At the transition-state theory on rev-vdW-DF2//r²SCAN+rVV10 level, the reaction Hf(NMe2)4 → C8H23HfN4* + H* (by C-H scission; Hf(NMe2)4 = tetrakis(dimethylamido)hafnium) at a full inhibitor layer of butylsilane (bound by SiH3(nBu) → SiC4H10* + H2; 6.3 per nm²), less one molecule per cell, on bare ruthenium(0001) (1.57 nm² surface unit cell, gas-phase pressure of 10 Pa) (remark: not checked against measurements; a surface atom is drawn up, over an unknown barrier; from a constrained structure, not a true saddle; the reference layer relaxed to a lower form; with estimated vibrations) shows an Arrhenius E_a of the reaction from the adsorbed state at 250 °C of 5.76 eV, a common logarithm of the forward reaction rate coefficient (per second, from the adsorbed state) at 250 °C of -46.9 and a log10 of the probability of reaction per gas-surface collision at 250 °C of -61.8.
At the transition-state theory on ωB97M-V//r²SCAN+rVV10 level, the reaction HfCl4 → HfCl3* + Cl* (opening one of the surface's Si-O bonds) on (101) surface of α-cristobalite SiO2 at a coverage of 4.9 OCH3 nm⁻² (1.63 nm² surface unit cell, gas-phase pressure of 10 Pa) (remark: r2SCAN+rVV10 missed its lab check on sticking probabilities; a higher saddle may lie on the way; the product can fall back, so it assumes a further step that takes 1 s; with estimated vibrations) shows a log10(net TOF / s⁻¹) at 150 °C, without competing reactions of -18.3, a log10(net TOF / s⁻¹) at 250 °C, without competing reactions of -17.3, a log10(net TOF / s⁻¹) at 350 °C, without competing reactions of -16.9 and a log10(net TOF / s⁻¹) at 450 °C, without competing reactions of -16.6.
At the ωB97M-V//r²SCAN+rVV10 level, (cyclopentadienyl)tris(dimethylamido)hafnium adsorbed on clean a-HfO2 surface (lateral cell area: 1.19 nm²) (remark: not checked against measurements; crowded by its periodic images; one patch of a glass that a learned potential made) shows a molecular adsorption energy (negative if bound) of -3.46 eV.
At the optB88-vdW//r²SCAN+rVV10 level, the reaction Ru(chd)(CO)3 → C9H7O3Ru* + H* (by C-H scission, on the surface's metal atoms; Ru(chd)(CO)3 = tricarbonyl(1,3-cyclohexadiene)ruthenium) at a full inhibitor layer of aniline (bound by aniline → C6H6N* + ½ H2; 4.5 per nm²), less one molecule per cell, on pristine (100) surface of TiN (lateral cell area: 1.78 nm²) (remark: not checked against measurements; other bonds change too) shows a reaction energy from the separated reactants to the adsorbed products of 0.86 eV.
According to r²SCAN+rVV10, the reaction Si(OH)(OtBu)3 → Si(OH)(OtBu)2* + OtBu* (Si(OH)(OtBu)3 = tris(tert-butoxy)(hydroxy)silane) at a full inhibitor layer of aniline (bound by aniline → C6H6N* + ½ H2; 2.7 per nm²), less one molecule per cell, on bare tungsten(110) (lateral cell area: 1.48 nm²) (remark: not checked against measurements) has a reaction energy from the separated reactants to the adsorbed products of 0.15 eV.
At the optB88-vdW//r²SCAN+rVV10 level, the reaction SiH3(NSi2H6) → SiH2(NSi2H6)* + H* at a full inhibitor layer of butanethiol (bound by BuSH → C4H9S* + ½ H2; 6.1 per nm²), less one molecule per cell, on bare Cu(111) (1.48 nm² cell) (remark: not checked against measurements; from a constrained structure, not a true saddle; the top may be a constrained point on the way into the layer) shows a TS energy relative to separated reactants of 0.65 eV, a surface reaction barrier starting from the adsorbed state of 1.30 eV and an increase in TS energy caused by the inhibitor, relative to the uninhibited surface, each at its best site of 0.87 eV.